{"formula": "Zn₃CdSeTe₃", "sg": "#38", "xc": "DFT-r2SCAN", "computed Eg [eV]": 1.4}
{"formula": "Pb₂CaSrO₆", "sg": "#26", "xc": "WC", "computed Eg [eV]": 0.9}
{"formula": "Al₂BiLaO₆", "sg": "#44", "xc": "RS-DDH+SOC", "remark": "doubtful: the result may owe much to the strain of another method's geometry", "computed Eg [eV]": 4.6}
{"formula": "zinc-blende ZnSe", "sg": "F-43m", "case": "+3% uniaxial strain along [001], other dimensions held", "xc": "evGW0@PBEsol", "computed Eg [eV]": 2.3, "expt.": "unstrained ZnSe (F-43m): band gap 2.8 eV (bulk)"}
{"formula": "ZnBiO2I", "sg": "I4mm", "xc": "DD-r2SCANH", "computed Eg [eV]": 2.9}
{"formula": "GaIn₅S₈", "sg": "#82", "xc": "HISS", "computed Eg [eV]": 0.0}
{"formula": "Ta5W", "sg": "P4/mmm", "xc": "HISS", "computed Eg [eV]": 0.0}
{"formula": "Zn₃Te₂O", "sg": "#36", "xc": "r2SCAN-L", "computed Eg [eV]": 0.9}
{"formula": "PbMgBr₄", "sg": "#10", "xc": "rVV10", "computed Eg [eV]": 2.7}
{"formula": "InAg₂Hf", "sg": "#225", "xc": "WC", "computed Eg [eV]": 0.0}
{"formula": "PbHfGe₂O₈", "sg": "#47", "xc": "vdW-DF3-opt1", "computed Eg [eV]": 0.5}
{"formula": "TiBaN₂", "sg": "#129", "case": "in the BaHfN₂ lattice", "xc": "DFT-r2SCAN", "remark": "doubtful: two programs disagree under PBEsol", "computed Eg [eV]": 1.1}
{"formula": "AuCaSb", "sg": "#186", "xc": "DFT-HSE06", "computed Eg [eV]": 0.0}
{"formula": "LaAsO4", "sg": "I41/a", "xc": "PBEsol0", "computed Eg [eV]": 7.2}
{"formula": "zincblende CdS", "sg": "#216", "xc": "DD-r2SCANH", "computed Eg [eV]": 2.4, "expt.": "band gap 2.42 eV (sphalerite, 298 K)"}
{"formula": "AlV", "sg": "#8", "xc": "DFT-r2SCAN", "computed Eg [eV]": 0.0}
{"formula": "Pd₂TiO₆", "sg": "#162", "case": "in the ZrPd₂O₆ lattice", "xc": "DFT-HSE06", "computed Eg [eV]": 2.0}
{"formula": "Au₂AsPSe₈", "sg": "#1", "xc": "HSE06+D3(BJ)", "computed Eg [eV]": 1.5}
{"formula": "ω-Ta", "sg": "#191", "xc": "DFT-HSE06", "computed Eg [eV]": 0.0, "expt.": "Ta (phase not stated): band gap 0 eV (a metal, no gap)"}
{"formula": "Rh₃Ti", "sg": "#166", "xc": "DFT-PBEsol", "computed Eg [eV]": 0.0, "expt.": "Rh3Ti (Pm-3m): band gap 0 eV (a metal, no gap)"}
{"formula": "Al₂At₃", "sg": "#141", "xc": "DFT (LDA)", "computed Eg [eV]": 0.0}
{"formula": "Sn₂KCsO₃", "sg": "#5", "xc": "RS-DDH", "computed Eg [eV]": 2.7}
{"formula": "Al₂GaP₃", "sg": "#119", "case": "+2% biaxial strain in (001), no Poisson relaxation", "xc": "DFT-PBEsol", "computed Eg [eV]": 1.4}
{"formula": "TaLuO₄", "sg": "#13", "case": "uniaxial strain ∥ [010]: +2.4%", "xc": "DFT-r2SCAN", "computed Eg [eV]": 4.7}
{"formula": "Sn₃Ru₆TaZr₂", "sg": "#65", "xc": "rev-vdW-DF2", "computed Eg [eV]": 0.0}
{"formula": "1T-VSe₂", "case": "+1.6% biaxial strain in (0001), no Poisson relaxation", "xc": "rVV10", "computed Eg [eV]": 0.0}
{"formula": "ZnHg₃PbTe₅", "sg": "#160", "case": "in the CdHg₃ZnTe₅ lattice", "xc": "SOGGA11", "computed Eg [eV]": 0.7}
{"formula": "TiHfS2Se2", "sg": "P-3m1", "case": "at 6 GPa", "xc": "SG4", "computed Eg [eV]": 0.0}
{"formula": "MoPAs", "sg": "#36", "case": "-2.25% biaxial strain in (001), no Poisson relaxation", "xc": "DFT-HSE06", "computed Eg [eV]": 0.0}
{"formula": "Sr2MgAl", "sg": "P4mm", "xc": "HISS", "computed Eg [eV]": 0.0}
{"formula": "Ni₄Sr₃BaSi₄", "sg": "#107", "case": "+2.25% (100) biaxial strain", "xc": "DFT-PBEsol", "computed Eg [eV]": 0.0}
{"formula": "Cs₂SeSO₅", "sg": "#1", "xc": "GW (G0W0 from HSE06)", "computed Eg [eV]": 7.1}